Al2BiSe4 (P4/nnc, #126), neutral V_Se by r2SCANh → vacancy-induced change in total magnetic moment 0.00 Bohr magnetons
alumotantite (AlO4Ta), neutral V_O by r²SCAN → vacancy-induced change in total magnetic moment 0.00 Bohr magnetons
Zr3Zn3N (Fd-3m), neutral N vacancy by r²SCAN → vacancy-induced change in total magnetic moment 0.00 Bohr magnetons
Pr(OH)3 (P63/m), neutral Pr vacancy by r²SCAN (remark: 4f moments left out) → vacancy-induced change in total magnetic moment 1 Bohr magnetons
Bi2MgSn (I-42d, #122), neutral V_Bi by r2SCAN+rVV10 → vacancy-induced change in total magnetic moment 0.00 Bohr magnetons
CuNiO4Pd (Imma, #74), neutral V_O by r²SCAN → vacancy-induced change in total magnetic moment 0.00 Bohr magnetons
PdSiZr (Pnma, #62), neutral V_Pd by r²SCAN → vacancy-induced change in total magnetic moment 0.00 Bohr magnetons
orthorhombic Br2Ca, neutral V_Ca by r2SCAN+rVV10 → vacancy-induced change in total magnetic moment 2 Bohr magnetons
O7Sc2Ti2 (C2/m, #12), neutral V_O by HSE → vacancy-induced change in total magnetic moment 0.00 Bohr magnetons
BaGe3Pd (I4mm, #107), neutral V_Ba by r2SCAN+rVV10 → vacancy-induced change in total magnetic moment 0.00 Bohr magnetons
ferberite (FeO4W) (P2/c, #13), neutral V_W by r²SCAN → vacancy-induced change in total magnetic moment 0.00 Bohr magnetons
C6TaZr5 (C2/m, #12), neutral V_C by r²SCAN → vacancy-induced change in total magnetic moment 0.00 Bohr magnetons
Ag3S4Ta (P-43m, #215), neutral V_Ag by r²SCAN → vacancy-induced change in total magnetic moment 0.00 Bohr magnetons
Co5Fe11 (P4/mmm, #123), neutral V_Fe by r²SCAN → vacancy-induced change in total magnetic moment -1.82 Bohr magnetons
SiTe3Y4 (Cmmm, #65), neutral V_Te by r2SCAN+rVV10 → vacancy-induced change in total magnetic moment 0.00 Bohr magnetons
IrLa2Ni3 (R-3m, #166), neutral V_La by r²SCAN → vacancy-induced change in total magnetic moment 0.00 Bohr magnetons